{"formula": "Mo₂NbCN₂", "sg": "P3m1, #156", "case": "on the lattice of Ta2NbCN2", "xc": "GGA-PBEsol", "resistivity times mean free path, ρλ (along c) [10⁻¹⁶ Ω m²]": 23.35}